Computed values

SnF4 in its bulk form (I4/mmm), etch reaction SnF4(s) + 2 CO(g) → SnF4(CO)2(g); RPBE//r2SCAN+rVV10 (remark: only r2SCAN+rVV10 has a lab check's verdict); overall reaction energy per removed atom: 0.20 eV
fluorinated bixbyite Y2O3(111) with 3.1 F/nm², reaction Y* + 3 F* + 3 H2(g) → Y vacancy + YH3(g) + 3 HF(g) at a top Y atom (originally bonded to 3 O and 3 F), 1.94 nm² cell; HSE06-D3(BJ)//r2SCAN+rVV10 (remark: r2SCAN+rVV10 missed its lab check on which materials etch); overall reaction energy per removed atom: 15.50 eV